Computed values

Crystal	Case	Functional	Remark	Result
bare (100) face of TiN	reaction C2H5O* → C2H4 + O* + H* at a full inhibitor layer of ethanol (bound by EtOH → C2H5O* + ½ H2; 6.7 per nm²), lateral cell area: 1.78 nm²	r2SCAN+rVV10	this method missed its lab check on layers' densities and losses	activation barrier 2.12 eV; reaction energy (to the adsorbed products) 1.63 eV; reaction energy (to the separated products) 2.04 eV; desorption energy of the gaseous product 0.41 eV
bare amorphous HfO2	reaction [C6H5N]H* + HfCl4 → [C6H5N]HfCl3* + HCl at a full inhibitor layer of aniline (bound by aniline → C6H6N* + H*; 1.7 per nm²), less one molecule per cell,, 1.19 nm² cell	r2SCAN+rVV10	not checked against measurements; from a constrained structure, not a true saddle; one patch of a glass that a learned potential made; the reference layer relaxed to a lower form; the true top may be higher	transition-state energy (relative to the separated reactants) -1.22 eV; activation barrier (from the adsorbed state) 1.87 eV
amorphous MoO₃ with 4.1 × 10¹⁴ OH/cm² (model of Mo native oxide)	reaction O-H* + Ru(EtCp)2 → O-Ru(EtCp)* + EtCpH (Ru(EtCp)2 = bis(ethylcyclopentadienyl)ruthenium) at a full inhibitor layer of 3-hexyne (bound by hexyne + H* → C6H11*; 2.7 per nm²), less one molecule per cell,, at a gas pressure of 10 Pa, in a 1.46 nm² simulation cell	transition-state theory on rev-vdW-DF2//r2SCAN+rVV10	not checked against measurements; an unconfirmed saddle; one patch of a glass that a learned potential made; with estimated vibrations	log10 of the rate constant of the reaction from the adsorbed state in s⁻¹ (250 °C) -6.6
bare Cu(111)	reaction MoO2(acac)2 → MoO(acac)2* + O* (MoO2(acac)2 = bis(acetylacetonato)dioxomolybdenum), 1.48 nm² cell	r2SCAN+rVV10	this method missed its lab check on barriers; the path was followed in a higher electronic state	activation barrier (from the adsorbed state) 1.47 eV; transition-state energy (relative to the separated reactants) -0.72 eV